DFT results

[PBEsol on r2SCAN geometries] an extra Al atom in amorphous La2Si2O7, Fermi level at mid-gap (remark: not checked against measurements; a learned potential made the glass): most stable charge state = 3 e
[r2SCAN+rVV10] substrate-free HfO2 film 6 cation layers thick, cut parallel to the (001) plane of the monoclinic P21/c crystal, surface loading of 2 HF for every 26 Å² of each face (remark: not checked against measurements; sensitive to the arrangement of H): deviation of the cation interplanar spacing d_1,2 from its bulk value (planes indexed from the higher-vacuum-level surface) = 0.8 %, deviation of the cation interplanar spacing d_2,3 from its bulk value (planes indexed from the higher-vacuum-level surface) = 0.1 %, deviation of the cation interplanar spacing d_3,4 from its bulk value (planes indexed from the higher-vacuum-level surface) = 0.0 %, deviation of the cation interplanar spacing d_4,5 from its bulk value (planes indexed from the higher-vacuum-level surface) = -0.2 %, deviation of the cation interplanar spacing d_5,6 from its bulk value (planes indexed from the higher-vacuum-level surface) = 1.0 %
[rev-vdW-DF2//r2SCAN+rVV10] originally adsorbate-free Ge(100) with buckled dimer rows in p(2×2) order, with 6.3 Br nm⁻² added by adsorption, removal of one surface atom as GeBr2(g), 1.28 nm² slab cell (remark: not checked against measurements; an upper bound): ΔE_removal at the most favorable site found, with any ligands drawn from the surface = 2.72 eV
[DFT (PBEsol)] bare silicon (001) surface with a 2×1 reconstruction, band of the antisymmetric deformation of CH3 bonded to Si (2 modes per cell) at the reacting site after the step SiH3CH3(g) → SiH2CH3* + H* (at neighbouring atoms of two dimers in one row (bare Ge and bare Ge)), 2.4 nm² per periodic cell (remark: not checked against measurements; the product may have lower forms; rough, from few k-points): IR intensity per cell summed over both in-plane directions = 25 km/mol
[HISS] alpha-quartz SiO2 (P3221), Hg on Si's site, net spin 1 μB at charge +1 and 0 μB at charge 0 (remark: it has rearranged away from the named sites; the same atoms are lower as another defect; such values missed their lab check): Eem^vert (e⁻ capture, initial q = +1) = 6.42 eV, optical ionization energy (vertical) for electron detrapping from charge 0 = 8.83 eV, Eem^vert (h⁺ capture, initial q = 0) = 0.14 eV, Franck-Condon photoionization energy for hole release from charge +1 = 2.55 eV
[r2SCAN meta-GGA] amorphous In-Ga-Zn oxide (In:Ga:Zn = 1:1:2), In atom (bonded to 6 O; 3.42 Å from the defect) at an O vacancy holding two H (charge 0; as two H on metals; the missing O was bonded to 2 In and 2 Zn; nearest metals Zn at 2.1 Å, Zn at 2.2 Å, In at 2.2 Å, In at 2.5 Å and Zn at 3.5 Å) (remark: not checked against measurements; a learned potential made the glass; with the core hole its sign may differ): initial-state In 1s core-level shift (CLS) from the mean In binding energy in the defect-free film = 0.06 eV, In 1s binding energy shift without final-state effects, relative to the same atom in the absence of the defect = 0.07 eV
[ωB97M-V/SMD//B3LYP-D4] the aqueous cleavage of the Si-N bond of SiCl(OH)2-NHSiH3 (a cluster model of nitride with leftover Cl) by H3PO4, 3 further explicit waters, etchant at 1 mol/L, associative path (remark: this method missed its lab check): product complex (PC) electronic energy relative to infinitely separated reactants = -102.2 kJ mol⁻¹
[DFT (PBEsol)] sapphire (Al2O3), N substitutional on O (N_O), neutral charge state with 1 unpaired electron: N-Al bond length (2 nearest Al atoms) = 1.89 Å, N–Al bond-stretching stiffness for each of the 2 Al atoms closest to N = 9.7 eV/Å², interatomic distance r(N–Al) to the 3rd through 4th closest Al atoms = 2.01 Å, N–Al bond-stretching force constant k (3rd–4th closest Al atoms) = 2.3 eV/Å²
[HSE06 on r2SCAN geometries] a-InGaZnO4, O atom (bonded to 2 In and 2 Zn; 3.32 Å from the defect) at interstitial H (charge +1; as a hydroxyl; nearest metals Ga at 2.4 Å, Ga at 2.5 Å, Zn at 2.7 Å, Ga at 3.0 Å and Ga at 3.1 Å) (remark: such values missed their lab check; a learned potential made the glass): ¹⁷O quadrupolar coupling constant C_Q = 2.71 MHz
[DFT-LDA] wurtzite BeO with Zn on 16.7% of the cation sites, stress-free, one quasi-random Be40Zn8O48 cell, single domain (remark: not checked against measurements): d33 = 2.0 pm/V, d31 = -1.1 pm/V, d15 = -1.7 pm/V, d33,f with in-plane substrate clamping, along c = 1.44 pm/V
[r2SCAN meta-GGA] β-Ga2O3 (C2/m) with In on 4.17% of the Ga sites (1.6×10²¹ cm⁻³), periodic array of neutral dopants, site beside 6 O, at the undoped r2SCAN lattice, site symmetry m, no spin-orbit coupling (remark: not checked against measurements): VBM shift upon doping, with host-core alignment = -0.012 eV, spectral weight PKm(k) of the valence band edge state = 97 %, VBM weight on In = 0.4 %, conduction-band shift ΔEc relative to the undoped crystal, aligned at the host cores = 0.017 eV, remaining spectral weight at the bottom of the conduction band = 99 %, In contribution to the conduction band minimum = 3.6 %
[CCSD(T)//ωB97X-D3(BJ)] BiCl → Bi + Cl (gas phase) (remark: not checked against measurements): bond strength (BDE, 0 K) = 2.93 eV
[RPBE//rev-vdW-DF2] reaction HCl* → Cl* + H* on Si-terminated CoSi2(111) precovered with 5.4 SiCl per nm², slab cell with a surface area of 1.12 nm² (remark: the reactant is unbound in this method, so this means little): reaction barrier measured from the adsorbed reactant = 0.37 eV
[r2SCAN meta-GGA] GaN, Fe substitutional on Ga next to a N self-interstitial (Fe_Ga–N_i), charge -1, Cs symmetry, local vibrational mode: the highest of 3, mainly a stretch of N-N: isotopic shift in harmonic frequency on replacing the defect's ¹⁴N with ¹⁵N = -18.5 cm^-1, harmonic mode shift Δν on ¹⁵N labelling of one ¹⁴N site 1.40 Å away from the defect N = -18.3 cm^-1
[ωB97M-V//PBE0-D3(BJ)] the gas-phase reaction HfH4 + H2S → HfH3(SH) + H2 (remark: not checked against measurements): reaction enthalpy at 298 K = -138.4 kJ mol⁻¹, Gibbs free energy change of the reaction at 298 K and 1 bar = -138 kJ mol⁻¹, Gibbs free energy change of the reaction at 500 K and 1 bar = -139 kJ mol⁻¹, Gibbs free energy change of the reaction at 700 K and 1 bar = -141 kJ mol⁻¹
[rev-vdW-DF2] acetone adsorbed on W(110), with half a layer of O in threefold hollows (2×1), coverage 0.88 per nm², intact: minimum O-W distance between adsorbate O and surface W = 2.18 Å